DFT results

BiCrO3 (#161) | r²SCAN+U | density 8.58 g/cm³ | energy above competing phases 18 meV/atom; vs experiment: BiCrO3 (perovskite, C2/c): density = 8.715 g/cm³ (from unit-cell volume)
RbLiZrF6 (#63) | r2SCAN | density 3.55 g/cm³ | energy above competing phases 69 meV/atom | cohesive energy 5.10 eV/atom
TcO2 (P21/c) | r²SCAN+rVV10 | density 6.74 g/cm³ | cohesive energy 5.83 eV/atom; vs experiment: density = 6.9 g/cm³
RbAlSe2 (#15) | r²SCAN+rVV10 | density 3.65 g/cm³ | energy above competing phases 21 meV/atom | cohesive energy 3.83 eV/atom